Calculated properties

compound  space group  theory  bulk modulus [GPa]
scandium bismuth oxide (ScBiO4)  Cmmm  r2SCAN  166
Co2Cu5  C2/m  EAM (force field)  130
ScCuSeS  Cm  HSE06  76
barium calcium cadmium antimonide (BaCaCdSb2)  Cmc21  PBEsol  38
Zn2Ga2N2SO  Pm  SevenNet-l3i5 (machine-learned potential)  118
strontium ruthenium nickel oxide (SrRuNiO6)  P312  PBEsol  104
scandium zirconium oxide (Sc2ZrO)  Cmmm  r2SCAN  101
Nb2Fe intermetallic  I4/mmm  PET-OMat-S (machine-learned potential)  182
Co2AuAgSn4 intermetallic  C2/m  MACE-MPA-0 (machine-learned potential)  87
Hf2In intermetallic  P21/m  MACE-MPA-0 (machine-learned potential)  111
AlGaP2Te4Se4  P1  PBEsol  21
Ti4Nb3C3N4  I4mm  MACE-MPA-0 (machine-learned potential)  282
YInSe2  R3m  r2SCAN  38
Nb8Mn5Fe3  Pm-3m  PBEsol  230
Na2ScSbSe4  P2/m  vdW-DF  38
Ga5N2P2As  Imm2  PBEsol  108
Mg6Pt2Ag intermetallic  P-3m1  SevenNet-0 (machine-learned potential)  75
InGa3Al2P6  C2  PBEsol  82
molybdenum palladium germanide (MoPd2Ge3)  Pmc21  PET-OMat-S (machine-learned potential)  143
Nb4NiPdS8  P-1  PBEsol  113
BaPtZn  P-6m2  PBEsol  60
Y4BSeS2  Cmmm  r2SCAN  88
Rh6Al6Si2Ge  R-3  PBEsol  177
Hf3C2N  P-3m1  PET-OMAD-S (machine-learned potential)  241